First-principles data

Task: estimate the DFT (r2SCAN) result for Pt4Ag2InGa in P4/mmm (1 + 1 superlattice).
Answer: mean atomic volume 16.1 Å³ per atom

Task: estimate the PET-MAD-S 1.6 (machine-learned potential) result for Mo₂PtRuSi₂ in Pmc2₁ (1/1 SL).
Answer: mean atomic volume 14.1 Å³ per atom